DFT results

GGA-PBEsol predicts that a sheet of Y2C2IBr (remark: doubtful) has a density of states within about 0.4 eV of the Fermi level of 0.238 states/eV per atom.
GGA-PBE predicts that neutral antisite Al on the As sublattice (Al_As) (site 2 of 6) in Ga₅AlAs₆ (P3m1) (pure-element reservoirs, 36-atom supercell) has a formation energy of 2.4 eV.
GLLB-SC gives a film, in (11-20) orientation, of Al₂CTe (slab thickness of about 7 Å, indexed in the ordered cell, Te atoms nearest the surface replaced with S) a computed band gap of 2.6 eV.
GGA-PBEsol gives Mg5HgSTe3Se2 (Cm) a volume of 29 Å³ per atom.
GGA-PBEsol predicts that the (11-20) surface of HfOTe (P3m1) (5.3 Å film) has a surface energy of 0.7 J/m².
PBE+D3(BJ) gives a 2D form of Hf₂VSe₆ (C2/m) (layer count 1) a work function of 5.4 eV.
GGA-PBE gives a (010)-oriented surface of HfWO₄ (Pmmm) (t_film = 10.3 Å) a work function of 3.2 eV.
GGA-PBEsol gives a (110)-oriented surface of Zr₂PtCu (P4/mmm) (t_film = 9.4 Å) a density of states within about 0.2 eV of the Fermi level of 1.004 states/eV per atom.
MACE-MPA-0+D3(BJ) (machine-learned potential) predicts that a sheet of ZrAsBr (P3m1) (5 layers) has a cleavage energy of 0.6 J/m².
DFT-LDA gives a sheet of PdNb2O3S3 (Cm) (1 layer) (remark: doubtful: it includes the strain energy of another functional's geometry) a formation energy of -1.6 eV per atom.
HSE predicts that a (11-20)-oriented surface of B₂NP (P3m1) (t_film = 5.8 Å) has an ionization potential of 5.8 eV.
GGA-PBEsol gives Ag at the Mg position (Ag_Mg) (next to 10 Mg and 2 Sn) in Mg₆SnAs (Amm2) (16.7% Ag doping) a density of states within about 0.4 eV of the Fermi level of 0.331 states/eV per atom.
GGA-PBEsol predicts that Pb substituting for In in ScInSi2O7 (C2) (1 in 4) has a lattice constant a of 6.627 Å, a lattice constant b of 8.606 Å, a lattice constant c of 4.708 Å, a mean distance from the doped site to its 6 nearest neighbours of 2.354 Å and a change in volume per atom of 1.384 %.
GGA-PBEsol gives Zr at the Hf position (Zr_Hf) in HfTa₂C₃ (I4/mmm) (20% Zr doping) a density of states within about 0.4 eV of the Fermi level of 0.291 states/eV per atom.
GGA-PBEsol gives a (0001)-oriented surface of PaPt₃ (P6₃/mmc) (t_film = 10.1 Å) a work function of 4.4 eV.
r2SCAN+rVV10 gives a (111)-oriented surface of YSn₃ (Pm-3m) (t_film = 8.0 Å) a work function of 4.0 eV.
GGA-PBEsol predicts that O at the N position (O_N) in γ-Li₃BN₂ (1 of 8 replaced) has a substitution energy of -1.0 eV.
rSCAN predicts that a film, in (0001) orientation, of Rh₃Si₂ (ca. 10 Å thick, outermost rhodium exchanged for platinum) has a density of states within about 0.2 eV of the Fermi level of 0.260 states/eV per atom.
DFT-LDA gives a (110)-oriented surface of Ti₂Ag (I4/mmm) (t_film = 12.1 Å) a work function of 4.1 eV.
GGA-PBEsol gives ordered Ga₀.₇₅In₀.₂₅N (Cm) a volume of 12 Å³ per atom.
GGA-PBE gives a (010)-oriented surface of NbW₂Mo₂ (Fmmm) (t_film = 6.7 Å) a density of states at the Fermi level of 1.030 states/eV per atom.
DFT-LDA gives a 2D form of TaTiS₂Se₂ (C2/m) (layer count 1) a computed band gap of 0.0 eV.
GGA-PBE predicts that the (10-10) surface of hcp Ag (P63/mmc) (9.9 Å film) has a density of states within about 0.2 eV of the Fermi level of 0.289 states/eV per atom.
PET-OMAD-S (machine-learned potential) gives SrPd₂Ge₂ (I4/mmm) a volume of 19 Å³ per atom.